Relaxed structures from a DFT study of O at the coincidence interface of Al(111) with Ti-terminated TiN(111)

They can include metastable forms and reference structures, such as a clean host or a free molecule. Learned potentials proposed many of the starting structures, and made any amorphous part.

A slab (Al76N36OTi48, net moment 7.3 μB), relaxed in r2SCAN with the first 37 atoms held:
161
Lattice="9.8873 2.4465 0 -7.0623 7.3394 0 0 0 34.39" pbc="T T F"
N 0.51 1.651 12.613
N 8.289 2.085 12.632
N -2.309 2.472 12.582
N 5.453 2.889 12.619
N 2.589 3.69 12.619
N -0.232 4.516 12.582
N -3.04 5.293 12.582
N 4.727 5.708 12.613
N -5.85 6.095 12.632
N 1.868 6.548 12.632
N -0.93 7.368 12.613
N -3.735 8.148 12.619
Ti 4.965 1.277 13.782
Ti 2.176 2.038 13.782
Ti -0.648 2.907 13.762
Ti 7.121 3.331 13.797
Ti -3.494 3.637 13.762
Ti 4.229 4.073 13.782
Ti 1.372 4.914 13.797
Ti -1.438 5.737 13.762
Ti -4.186 6.482 13.797
Ti 3.514 6.868 13.76
Ti -6.95 7.361 13.76
Ti 0.68 7.838 13.76
Al 3.79 2.463 16.039
Al 6.525 2.105 16.068
Al -1.913 2.465 16.087
Al 0.879 2.618 16.066
Al -0.423 4.862 16.087
Al 5.38 4.905 16.066
Al -3.244 4.954 16.087
Al 2.732 5.011 16.068
Al -1.952 7.204 16.066
Al -4.95 7.612 16.068
Al 9.144 2.447 16.217
Al 1.126 7.108 16.217
Al 3.923 7.62 16.217
Ti 0.024 0.018 6.502
Ti 4.966 1.243 6.5
Ti 2.143 2.056 6.5
Ti -0.682 2.871 6.501
Ti 7.084 3.28 6.501
Ti -3.51 3.687 6.501
Ti 4.259 4.094 6.5
Ti 1.436 4.909 6.501
Ti -1.39 5.728 6.501
Ti -4.214 6.543 6.501
Ti 3.554 6.948 6.502
Ti 0.728 7.766 6.502
N 1.673 0.423 7.645
N -1.152 1.24 7.643
N 6.616 1.65 7.645
N 3.79 2.463 7.647
N 0.965 3.279 7.644
N -1.86 4.094 7.641
N 5.908 4.502 7.644
N -4.687 4.908 7.643
N 3.081 5.317 7.645
N 0.258 6.135 7.643
N -2.567 6.949 7.644
N 2.377 8.172 7.644
Ti 3.319 0.832 8.865
Ti 0.497 1.647 8.862
Ti 8.265 2.057 8.863
Ti -2.329 2.462 8.86
Ti 5.438 2.871 8.864
Ti 2.612 3.687 8.865
Ti -0.212 4.505 8.86
Ti -3.04 5.316 8.86
Ti 4.729 5.723 8.862
Ti -5.863 6.13 8.864
Ti 1.904 6.543 8.864
Ti -0.92 7.359 8.862
N 0.029 0.014 10.134
N 4.968 1.244 10.135
N 2.145 2.052 10.135
N -0.679 2.871 10.124
N 7.09 3.282 10.13
N -3.511 3.683 10.124
N 4.256 4.093 10.135
N 1.431 4.912 10.13
N -1.392 5.729 10.124
N -4.214 6.536 10.131
N 3.549 6.945 10.134
N 0.728 7.77 10.134
Ti -1.145 1.236 11.402
Ti 6.62 1.66 11.4
Ti 3.79 2.462 11.402
Ti 0.968 3.275 11.398
Ti -1.86 4.093 11.385
Ti 5.904 4.5 11.397
Ti -4.693 4.904 11.402
Ti 3.07 5.315 11.4
Ti 0.258 6.141 11.402
Ti -2.565 6.952 11.397
Ti -5.383 7.752 11.401
Ti 2.377 8.171 11.406
Al 5.174 1.647 18.419
Al -0.465 1.657 18.43
Al 2.369 1.679 18.423
Al -1.858 4.105 18.416
Al 0.997 4.102 18.4
Al 3.807 4.098 18.427
Al 6.602 4.081 18.421
Al -0.444 6.535 18.42
Al -3.285 6.57 18.411
Al 5.206 6.567 18.431
Al 2.428 6.542 18.479
Al -6.107 6.598 18.48
Al 0.929 8.966 18.479
Al -0.45 3.308 20.721
Al 2.377 3.297 20.744
Al 5.196 3.285 20.744
Al 8.016 3.307 20.74
Al -4.686 5.748 20.736
Al -1.878 5.744 20.715
Al 0.958 5.726 20.727
Al 6.61 5.742 20.71
Al -3.285 8.193 20.742
Al -0.48 8.183 20.735
Al 0.96 0.869 20.755
Al 3.799 5.729 20.761
Al 2.384 8.194 20.757
Al 0.939 7.38 22.939
Al -1.868 2.507 23.05
Al 0.956 2.498 23.067
Al 3.786 2.49 23.078
Al 6.609 2.527 23.053
Al 9.422 2.518 23.055
Al -3.294 4.935 23.06
Al -0.491 4.935 23.073
Al 2.381 4.929 23.072
Al 5.202 4.927 23.056
Al -4.692 7.384 23.069
Al -1.893 7.376 23.06
Al 3.793 7.359 23.071
O 0.933 7.401 24.818
Al -0.453 1.715 25.382
Al 2.364 1.681 25.353
Al 5.187 1.676 25.373
Al -1.907 4.1 25.41
Al 0.943 4.12 25.389
Al 3.813 4.094 25.374
Al 6.604 4.171 25.396
Al 2.473 6.517 25.423
Al 5.236 6.546 25.391
Al -6.105 6.578 25.373
Al -3.321 6.559 25.374
Al 0.94 9.164 25.422
Al -0.579 6.514 25.452
Al 1.021 0.877 27.68
Al -0.496 3.272 27.7
Al 2.328 3.318 27.675
Al 5.206 3.299 27.682
Al 7.995 3.329 27.711
Al -4.696 5.741 27.686
Al -1.868 5.715 27.706
Al 1.001 5.75 27.723
Al 3.825 5.733 27.717
Al -3.248 8.216 27.663
Al 2.367 8.266 27.71

A slab (Al76N36OTi48, net moment 7.2 μB), relaxed in r2SCAN with the first 37 atoms held:
161
Lattice="9.8873 2.4465 0 -7.0623 7.3394 0 0 0 34.39" pbc="T T F"
N 0.51 1.651 12.613
N 8.289 2.085 12.632
N -2.309 2.472 12.582
N 5.453 2.889 12.619
N 2.589 3.69 12.619
N -0.232 4.516 12.582
N -3.04 5.293 12.582
N 4.727 5.708 12.613
N -5.85 6.095 12.632
N 1.868 6.548 12.632
N -0.93 7.368 12.613
N -3.735 8.148 12.619
Ti 4.965 1.277 13.782
Ti 2.176 2.038 13.782
Ti -0.648 2.907 13.762
Ti 7.121 3.331 13.797
Ti -3.494 3.637 13.762
Ti 4.229 4.073 13.782
Ti 1.372 4.914 13.797
Ti -1.438 5.737 13.762
Ti -4.186 6.482 13.797
Ti 3.514 6.868 13.76
Ti -6.95 7.361 13.76
Ti 0.68 7.838 13.76
Al 3.79 2.463 16.039
Al 6.525 2.105 16.068
Al -1.913 2.465 16.087
Al 0.879 2.618 16.066
Al -0.423 4.862 16.087
Al 5.38 4.905 16.066
Al -3.244 4.954 16.087
Al 2.732 5.011 16.068
Al -1.952 7.204 16.066
Al -4.95 7.612 16.068
Al 9.144 2.447 16.217
Al 1.126 7.108 16.217
Al 3.923 7.62 16.217
Ti 0.024 0.018 6.502
Ti 4.966 1.243 6.5
Ti 2.143 2.056 6.5
Ti -0.682 2.871 6.501
Ti 7.084 3.28 6.501
Ti -3.509 3.687 6.501
Ti 4.259 4.094 6.5
Ti 1.436 4.909 6.502
Ti -1.39 5.728 6.501
Ti -4.214 6.543 6.502
Ti 3.553 6.948 6.502
Ti 0.728 7.766 6.503
N 1.673 0.423 7.646
N -1.152 1.24 7.643
N 6.616 1.65 7.645
N 3.79 2.463 7.647
N 0.965 3.279 7.644
N -1.86 4.094 7.642
N 5.908 4.502 7.644
N -4.687 4.908 7.643
N 3.081 5.317 7.645
N 0.258 6.135 7.643
N -2.567 6.949 7.644
N 2.377 8.172 7.644
Ti 3.319 0.832 8.865
Ti 0.497 1.647 8.862
Ti 8.265 2.056 8.863
Ti -2.329 2.462 8.861
Ti 5.438 2.871 8.865
Ti 2.612 3.687 8.865
Ti -0.212 4.505 8.861
Ti -3.04 5.316 8.86
Ti 4.729 5.723 8.862
Ti -5.863 6.13 8.864
Ti 1.904 6.543 8.864
Ti -0.919 7.359 8.862
N 0.029 0.014 10.134
N 4.968 1.245 10.135
N 2.145 2.052 10.135
N -0.679 2.871 10.125
N 7.089 3.282 10.13
N -3.511 3.683 10.125
N 4.256 4.093 10.135
N 1.431 4.911 10.131
N -1.392 5.729 10.125
N -4.214 6.536 10.131
N 3.549 6.945 10.134
N 0.729 7.77 10.134
Ti -1.146 1.235 11.402
Ti 6.62 1.66 11.4
Ti 3.79 2.462 11.402
Ti 0.968 3.274 11.398
Ti -1.86 4.094 11.385
Ti 5.903 4.5 11.397
Ti -4.692 4.903 11.402
Ti 3.07 5.315 11.4
Ti 0.258 6.141 11.403
Ti -2.565 6.952 11.397
Ti -5.383 7.752 11.401
Ti 2.377 8.171 11.407
Al -0.467 1.644 18.436
Al 5.183 1.623 18.419
Al 2.374 1.656 18.423
Al -1.863 4.084 18.421
Al 0.989 4.084 18.414
Al 3.814 4.074 18.424
Al 6.601 4.06 18.412
Al -3.293 6.545 18.412
Al -0.443 6.516 18.421
Al 5.209 6.542 18.428
Al 2.425 6.522 18.482
Al -6.113 6.578 18.491
Al 0.936 8.941 18.476
Al -0.452 3.268 20.734
Al 2.374 3.286 20.741
Al 5.193 3.259 20.748
Al 8.006 3.264 20.735
Al -4.686 5.719 20.747
Al -1.868 5.706 20.711
Al 0.957 5.706 20.729
Al 3.801 5.707 20.749
Al 6.611 5.704 20.711
Al -0.461 8.149 20.747
Al -3.269 8.155 20.74
Al 0.939 0.82 20.755
Al 2.372 8.15 20.754
Al -1.877 2.447 23.048
Al 9.409 2.44 23.048
Al 0.89 2.478 23.078
Al 3.835 2.488 23.077
Al 6.611 2.47 23.069
Al -3.281 4.882 23.052
Al -0.478 4.893 23.065
Al 2.362 4.914 23.057
Al 5.2 4.9 23.056
Al -4.68 7.272 23.08
Al -1.852 7.334 23.058
Al 0.95 7.335 23.057
Al 3.792 7.32 23.067
O 2.366 1.634 23.675
Al -0.459 1.617 25.383
Al 5.212 1.637 25.366
Al -1.912 4.085 25.393
Al 0.931 4.087 25.375
Al 3.77 4.098 25.384
Al 6.639 4.11 25.389
Al -6.108 6.496 25.376
Al -3.266 6.525 25.384
Al -0.435 6.495 25.368
Al 5.209 6.482 25.391
Al 2.375 6.558 25.367
Al 0.917 8.96 25.365
Al 0.971 0.786 27.607
Al 2.328 3.258 27.611
Al -3.278 8.18 27.609
Al -0.47 3.262 27.683
Al 5.194 3.267 27.678
Al 8.008 3.272 27.688
Al -4.7 5.694 27.677
Al -1.887 5.692 27.693
Al 1.015 5.72 27.7
Al 3.797 5.707 27.689
Al -0.479 8.102 27.698
Al 2.325 8.192 27.697

A slab (Al76N36Ti48, net moment 7.2 μB), relaxed in r2SCAN with the first 37 atoms held:
160
Lattice="9.8873 2.4465 0 -7.0623 7.3394 0 0 0 34.39" pbc="T T F"
N 0.51 1.651 12.613
N 8.289 2.085 12.632
N -2.309 2.472 12.582
N 5.453 2.889 12.619
N 2.589 3.69 12.619
N -0.232 4.516 12.582
N -3.04 5.293 12.582
N 4.727 5.708 12.613
N -5.85 6.095 12.632
N 1.868 6.548 12.632
N -0.93 7.368 12.613
N -3.735 8.148 12.619
Ti 4.965 1.277 13.782
Ti 2.176 2.038 13.782
Ti -0.648 2.907 13.762
Ti 7.121 3.331 13.797
Ti -3.494 3.637 13.762
Ti 4.229 4.073 13.782
Ti 1.372 4.914 13.797
Ti -1.438 5.737 13.762
Ti -4.186 6.482 13.797
Ti 3.514 6.868 13.76
Ti -6.95 7.361 13.76
Ti 0.68 7.838 13.76
Al 3.79 2.463 16.039
Al 6.525 2.105 16.068
Al -1.913 2.465 16.087
Al 0.879 2.618 16.066
Al -0.423 4.862 16.087
Al 5.38 4.905 16.066
Al -3.244 4.954 16.087
Al 2.732 5.011 16.068
Al -1.952 7.204 16.066
Al -4.95 7.612 16.068
Al 9.144 2.447 16.217
Al 1.126 7.108 16.217
Al 3.923 7.62 16.217
Ti 0.024 0.018 6.501
Ti 4.966 1.243 6.498
Ti 2.143 2.056 6.498
Ti -0.683 2.872 6.5
Ti 7.084 3.28 6.5
Ti -3.51 3.687 6.5
Ti 4.259 4.095 6.498
Ti 1.436 4.91 6.5
Ti -1.39 5.728 6.5
Ti -4.214 6.543 6.5
Ti 3.553 6.949 6.5
Ti 0.728 7.766 6.501
N 1.672 0.423 7.644
N -1.152 1.24 7.642
N 6.615 1.651 7.644
N 3.79 2.464 7.645
N 0.965 3.279 7.643
N -1.86 4.095 7.64
N 5.908 4.502 7.643
N -4.687 4.908 7.642
N 3.081 5.317 7.644
N 0.258 6.135 7.642
N -2.567 6.949 7.643
N 2.377 8.172 7.643
Ti 3.319 0.832 8.863
Ti 0.497 1.647 8.861
Ti 8.265 2.057 8.862
Ti -2.329 2.462 8.859
Ti 5.438 2.871 8.863
Ti 2.612 3.687 8.864
Ti -0.212 4.505 8.859
Ti -3.04 5.317 8.859
Ti 4.729 5.723 8.861
Ti -5.863 6.13 8.863
Ti 1.904 6.543 8.863
Ti -0.92 7.359 8.861
N 0.029 0.014 10.134
N 4.968 1.245 10.134
N 2.145 2.052 10.134
N -0.679 2.871 10.124
N 7.089 3.282 10.13
N -3.51 3.683 10.124
N 4.256 4.093 10.134
N 1.431 4.911 10.13
N -1.392 5.729 10.124
N -4.214 6.536 10.13
N 3.549 6.945 10.134
N 0.729 7.77 10.133
Ti -1.146 1.236 11.402
Ti 6.62 1.66 11.399
Ti 3.79 2.462 11.401
Ti 0.968 3.274 11.397
Ti -1.86 4.094 11.384
Ti 5.904 4.5 11.397
Ti -4.692 4.903 11.402
Ti 3.07 5.315 11.4
Ti 0.258 6.141 11.402
Ti -2.565 6.953 11.397
Ti -5.383 7.752 11.4
Ti 2.377 8.171 11.406
Al 5.179 1.631 18.42
Al -0.465 1.651 18.437
Al 2.369 1.668 18.419
Al -1.86 4.094 18.422
Al 0.992 4.095 18.411
Al 3.807 4.085 18.423
Al 6.599 4.068 18.419
Al -0.445 6.527 18.425
Al -3.298 6.558 18.409
Al 5.204 6.556 18.435
Al 2.424 6.532 18.486
Al -6.112 6.588 18.487
Al 0.935 8.953 18.485
Al -0.449 3.283 20.734
Al 2.371 3.285 20.744
Al 5.181 3.269 20.748
Al 8.007 3.281 20.739
Al -4.691 5.743 20.745
Al -1.876 5.727 20.714
Al 0.953 5.717 20.735
Al 6.607 5.723 20.716
Al -3.289 8.178 20.738
Al -0.48 8.166 20.748
Al 0.95 0.849 20.755
Al 3.794 5.722 20.756
Al 2.37 8.173 20.759
Al -1.876 2.469 23.04
Al 9.417 2.476 23.045
Al -3.29 4.919 23.039
Al -0.474 4.908 23.049
Al 5.181 4.913 23.046
Al 0.94 7.362 23.039
Al 0.969 2.458 23.078
Al 3.741 2.463 23.078
Al 6.583 2.488 23.057
Al 2.357 4.914 23.053
Al -4.7 7.393 23.077
Al -1.885 7.364 23.054
Al 3.784 7.362 23.052
Al -0.426 1.653 25.34
Al 5.146 1.655 25.329
Al 0.95 4.078 25.335
Al 3.735 4.078 25.341
Al -0.459 6.523 25.344
Al -6.106 6.574 25.335
Al -3.314 6.591 25.343
Al 2.367 6.579 25.342
Al 0.904 8.996 25.34
Al -1.917 4.111 25.37
Al 6.617 4.135 25.365
Al 5.197 6.52 25.369
Al 0.946 0.825 27.6
Al -0.481 3.289 27.64
Al 2.317 3.288 27.603
Al 5.171 3.292 27.636
Al 7.988 3.304 27.643
Al -4.717 5.737 27.636
Al 3.781 5.738 27.644
Al -3.297 8.207 27.602
Al -1.897 5.722 27.653
Al 0.993 5.749 27.661
Al -0.499 8.133 27.663
Al 2.309 8.224 27.658

A slab (Al77N36OTi48, net moment 7.2 μB), relaxed in r2SCAN with the first 37 atoms held:
162
Lattice="9.8873 2.4465 0 -7.0623 7.3394 0 0 0 34.39" pbc="T T F"
N 0.51 1.651 12.613
N 8.289 2.085 12.632
N -2.309 2.472 12.582
N 5.453 2.889 12.619
N 2.589 3.69 12.619
N -0.232 4.516 12.582
N -3.04 5.293 12.582
N 4.727 5.708 12.613
N -5.85 6.095 12.632
N 1.868 6.548 12.632
N -0.93 7.368 12.613
N -3.735 8.148 12.619
Ti 4.965 1.277 13.782
Ti 2.176 2.038 13.782
Ti -0.648 2.907 13.762
Ti 7.121 3.331 13.797
Ti -3.494 3.637 13.762
Ti 4.229 4.073 13.782
Ti 1.372 4.914 13.797
Ti -1.438 5.737 13.762
Ti -4.186 6.482 13.797
Ti 3.514 6.868 13.76
Ti -6.95 7.361 13.76
Ti 0.68 7.838 13.76
Al 3.79 2.463 16.039
Al 6.525 2.105 16.068
Al -1.913 2.465 16.087
Al 0.879 2.618 16.066
Al -0.423 4.862 16.087
Al 5.38 4.905 16.066
Al -3.244 4.954 16.087
Al 2.732 5.011 16.068
Al -1.952 7.204 16.066
Al -4.95 7.612 16.068
Al 9.144 2.447 16.217
Al 1.126 7.108 16.217
Al 3.923 7.62 16.217
Ti 0.024 0.018 6.502
Ti 4.966 1.243 6.5
Ti 2.143 2.056 6.5
Ti -0.682 2.871 6.501
Ti 7.084 3.28 6.501
Ti -3.509 3.687 6.501
Ti 4.259 4.094 6.5
Ti 1.436 4.909 6.501
Ti -1.39 5.728 6.501
Ti -4.214 6.543 6.501
Ti 3.553 6.948 6.502
Ti 0.728 7.766 6.502
N 1.673 0.423 7.645
N -1.152 1.24 7.643
N 6.616 1.65 7.645
N 3.79 2.463 7.647
N 0.965 3.279 7.644
N -1.86 4.094 7.641
N 5.908 4.502 7.644
N -4.687 4.908 7.643
N 3.081 5.317 7.645
N 0.258 6.135 7.643
N -2.567 6.949 7.644
N 2.377 8.172 7.644
Ti 3.319 0.832 8.864
Ti 0.497 1.647 8.862
Ti 8.265 2.056 8.864
Ti -2.329 2.462 8.86
Ti 5.438 2.871 8.864
Ti 2.612 3.687 8.864
Ti -0.212 4.505 8.86
Ti -3.04 5.317 8.86
Ti 4.729 5.723 8.862
Ti -5.863 6.13 8.863
Ti 1.904 6.543 8.864
Ti -0.919 7.359 8.862
N 0.029 0.014 10.134
N 4.968 1.244 10.135
N 2.145 2.052 10.135
N -0.679 2.871 10.124
N 7.089 3.282 10.13
N -3.511 3.683 10.124
N 4.256 4.093 10.135
N 1.431 4.911 10.131
N -1.391 5.729 10.124
N -4.214 6.536 10.131
N 3.549 6.945 10.134
N 0.729 7.77 10.134
Ti -1.146 1.236 11.402
Ti 6.62 1.66 11.4
Ti 3.79 2.462 11.402
Ti 0.968 3.274 11.397
Ti -1.86 4.094 11.385
Ti 5.904 4.5 11.397
Ti -4.692 4.903 11.402
Ti 3.07 5.315 11.401
Ti 0.258 6.141 11.402
Ti -2.565 6.952 11.397
Ti -5.383 7.752 11.4
Ti 2.377 8.171 11.406
Al 5.179 1.642 18.423
Al -0.46 1.653 18.43
Al 2.375 1.673 18.417
Al -1.861 4.099 18.418
Al 0.991 4.1 18.407
Al 3.811 4.096 18.424
Al 6.601 4.078 18.41
Al -0.444 6.528 18.426
Al -3.288 6.563 18.41
Al 5.212 6.564 18.433
Al 2.426 6.536 18.488
Al -6.108 6.59 18.482
Al 0.932 8.96 18.487
Al 0.963 0.855 20.749
Al -0.453 3.297 20.722
Al 2.374 3.296 20.732
Al 5.192 3.296 20.735
Al 8.014 3.296 20.73
Al -4.683 5.744 20.736
Al -1.87 5.734 20.719
Al 0.952 5.731 20.739
Al 6.611 5.736 20.716
Al -3.287 8.188 20.743
Al 3.796 5.733 20.762
Al -0.473 8.178 20.75
Al 2.375 8.183 20.761
Al 0.94 2.493 23.041
Al 3.772 2.488 23.043
Al 6.597 2.496 23.047
Al 9.424 2.493 23.048
Al 2.358 4.94 23.045
Al 0.941 7.383 23.048
Al -1.877 2.5 23.051
Al -3.285 4.934 23.053
Al -0.465 4.941 23.059
Al 5.183 4.932 23.066
Al -4.701 7.391 23.069
Al -1.884 7.38 23.055
Al 3.778 7.377 23.06
Al -0.476 1.686 25.342
Al 5.186 1.676 25.339
Al 6.591 4.121 25.35
Al -6.126 6.587 25.348
Al -0.463 6.569 25.348
Al 2.357 6.588 25.339
Al 0.943 9.022 25.345
Al 2.351 1.714 25.352
Al -1.869 4.139 25.369
Al 0.961 4.116 25.36
Al 3.745 4.114 25.352
Al -3.314 6.577 25.365
Al 5.189 6.562 25.367
Al 3.745 0.949 27.607
Al -0.404 3.295 27.617
Al 3.704 5.715 27.612
Al 0.956 0.864 27.656
Al 5.172 3.339 27.654
Al 7.993 3.307 27.686
Al -4.781 5.729 27.714
Al 0.921 5.745 27.657
Al 6.652 5.725 27.712
Al -1.888 5.834 27.711
Al -0.466 8.205 27.681
Al 2.343 8.22 27.685
O -3.303 4.949 28.486

A slab (Al77N36Ti48, net moment 7.2 μB), relaxed in r2SCAN with the first 37 atoms held:
161
Lattice="9.8873 2.4465 0 -7.0623 7.3394 0 0 0 34.39" pbc="T T F"
N 0.51 1.651 12.613
N 8.289 2.085 12.632
N -2.309 2.472 12.582
N 5.453 2.889 12.619
N 2.589 3.69 12.619
N -0.232 4.516 12.582
N -3.04 5.293 12.582
N 4.727 5.708 12.613
N -5.85 6.095 12.632
N 1.868 6.548 12.632
N -0.93 7.368 12.613
N -3.735 8.148 12.619
Ti 4.965 1.277 13.782
Ti 2.176 2.038 13.782
Ti -0.648 2.907 13.762
Ti 7.121 3.331 13.797
Ti -3.494 3.637 13.762
Ti 4.229 4.073 13.782
Ti 1.372 4.914 13.797
Ti -1.438 5.737 13.762
Ti -4.186 6.482 13.797
Ti 3.514 6.868 13.76
Ti -6.95 7.361 13.76
Ti 0.68 7.838 13.76
Al 3.79 2.463 16.039
Al 6.525 2.105 16.068
Al -1.913 2.465 16.087
Al 0.879 2.618 16.066
Al -0.423 4.862 16.087
Al 5.38 4.905 16.066
Al -3.244 4.954 16.087
Al 2.732 5.011 16.068
Al -1.952 7.204 16.066
Al -4.95 7.612 16.068
Al 9.144 2.447 16.217
Al 1.126 7.108 16.217
Al 3.923 7.62 16.217
Ti 0.024 0.018 6.502
Ti 4.966 1.243 6.5
Ti 2.143 2.056 6.5
Ti -0.682 2.872 6.5
Ti 7.084 3.28 6.501
Ti -3.51 3.687 6.501
Ti 4.259 4.094 6.5
Ti 1.436 4.91 6.501
Ti -1.39 5.728 6.501
Ti -4.214 6.543 6.501
Ti 3.553 6.949 6.502
Ti 0.728 7.766 6.502
N 1.673 0.423 7.645
N -1.152 1.24 7.643
N 6.615 1.651 7.645
N 3.79 2.464 7.647
N 0.965 3.279 7.644
N -1.86 4.095 7.641
N 5.908 4.502 7.644
N -4.687 4.908 7.643
N 3.081 5.317 7.645
N 0.258 6.135 7.643
N -2.567 6.949 7.644
N 2.377 8.172 7.644
Ti 3.319 0.832 8.864
Ti 0.497 1.647 8.862
Ti 8.265 2.056 8.863
Ti -2.329 2.462 8.86
Ti 5.438 2.871 8.864
Ti 2.612 3.687 8.864
Ti -0.212 4.505 8.86
Ti -3.04 5.316 8.86
Ti 4.729 5.723 8.862
Ti -5.863 6.13 8.863
Ti 1.904 6.543 8.863
Ti -0.92 7.359 8.862
N 0.029 0.014 10.134
N 4.968 1.244 10.135
N 2.145 2.052 10.135
N -0.679 2.871 10.124
N 7.089 3.282 10.13
N -3.511 3.683 10.124
N 4.256 4.093 10.135
N 1.431 4.911 10.131
N -1.391 5.729 10.124
N -4.214 6.536 10.131
N 3.549 6.945 10.134
N 0.729 7.77 10.134
Ti -1.146 1.236 11.402
Ti 6.62 1.66 11.4
Ti 3.79 2.462 11.402
Ti 0.968 3.274 11.397
Ti -1.86 4.094 11.385
Ti 5.904 4.5 11.397
Ti -4.692 4.904 11.402
Ti 3.071 5.315 11.401
Ti 0.258 6.141 11.402
Ti -2.565 6.952 11.397
Ti -5.383 7.752 11.4
Ti 2.377 8.171 11.406
Al 5.182 1.642 18.423
Al -0.46 1.652 18.428
Al 2.376 1.673 18.418
Al -1.86 4.096 18.414
Al 0.993 4.1 18.408
Al 3.811 4.094 18.424
Al 6.602 4.075 18.41
Al -0.44 6.529 18.427
Al -3.288 6.564 18.407
Al 5.21 6.56 18.43
Al 2.426 6.536 18.488
Al -6.111 6.592 18.482
Al 0.933 8.96 18.485
Al 0.957 0.856 20.748
Al -0.451 3.293 20.718
Al 2.373 3.294 20.732
Al 5.191 3.288 20.738
Al 8.013 3.291 20.731
Al -4.685 5.742 20.73
Al -1.87 5.733 20.71
Al 0.956 5.728 20.74
Al 6.61 5.73 20.709
Al -3.289 8.187 20.738
Al -0.47 8.176 20.749
Al 3.795 5.728 20.757
Al 2.37 8.183 20.761
Al -1.877 2.491 23.045
Al 0.942 2.491 23.045
Al 3.766 2.483 23.045
Al 6.59 2.486 23.046
Al 9.423 2.497 23.05
Al -3.286 4.931 23.039
Al 2.362 4.931 23.046
Al -1.88 7.376 23.043
Al 0.949 7.375 23.045
Al -0.459 4.932 23.05
Al 5.176 4.922 23.058
Al -4.703 7.395 23.062
Al 3.775 7.377 23.053
Al -0.474 1.686 25.35
Al 5.176 1.67 25.348
Al -1.875 4.132 25.348
Al 6.586 4.123 25.344
Al -6.119 6.581 25.343
Al -3.31 6.568 25.346
Al -0.47 6.559 25.342
Al 2.362 6.57 25.346
Al 5.188 6.559 25.345
Al 0.942 9.015 25.335
Al 2.35 1.705 25.37
Al 0.96 4.115 25.371
Al 3.745 4.108 25.369
Al 0.94 0.873 27.664
Al -0.451 3.313 27.659
Al 5.162 3.308 27.654
Al 7.976 3.3 27.67
Al -4.734 5.713 27.672
Al 0.946 5.743 27.658
Al 3.757 5.739 27.658
Al -1.919 5.795 27.667
Al 6.638 5.76 27.666
Al -3.316 8.222 27.652
Al -0.461 8.185 27.662
Al 2.352 8.227 27.674
